With DFT (r2SCAN), we obtain for K2CoPt2S4 [C2/m, no. 12] (remark: the magnetic order is undecided) a maximum atomic magnetic moment μ_max of 1.02 μ_B, a Js of 0.00 T and an energy by which FM order is favored over the best competing order of -1 meV per magnetic atom.
Calculations on GaCrVO4Cl [C2/m, no. 12] with r2SCAN+U yield a maximum atomic magnetic moment μ_max of 2.46 μ_B, a Js of 0.00 T and an energy by which FM order is favored over the best competing order of -1 meV per magnetic atom.
With r2SCAN+U, we obtain for Cu2AsO4 [Pnma, no. 62] (remark: the magnetic order is undecided) a maximum atomic magnetic moment μ_max of 0.69 μ_B, a Js of 0.00 T and an energy by which FM order is favored over the best competing order of -0.3 meV per magnetic atom.
With DFT (r2SCAN), we obtain for Sr2LaZnTe2 [P-3m1, no. 164] a maximum atomic magnetic moment μ_max of 0.17 μ_B, a Js of 0.00 T, a magnitude of the spin polarisation P at the Fermi energy of 0.00 % and an energy by which FM order is favored over the best competing order of -21 meV per magnetic atom.